rhombohedral Zn8SO15 (R3) / r2SCANh / magnetic moment: 0.0 Bohr magnetons per atom
LiPd2Bi2 (P-6m2) / r2SCAN / magnetic moment: 0.0 Bohr magnetons per atom
tetragonal potassium tetraperoxochromate(V) (I-42m) / r2SCAN (remark: the magnetic order is undecided) / magnetic moment: 0.1 Bohr magnetons per atom
trigonal In24CoSi23O72 (P312) / r2SCAN (remark: the magnetic order is undecided) / magnetic moment: 0.0 Bohr magnetons per atom
tetragonal GaZn3Y (I4mm) / r2SCAN / magnetic moment: 0.0 Bohr magnetons per atom
orthorhombic ordered W0.5Mo0.5O2 (Cmmm) / r2SCAN+U / magnetic moment: 0.7 Bohr magnetons per atom
ErMgPd (P-62m) / r2SCAN (remark: 4f moments left out) / magnetic moment: 0.0 Bohr magnetons per atom
tetragonal ZnBeSi2As4 (I-4) / r2SCAN+rVV10 / magnetic moment: 0.0 Bohr magnetons per atom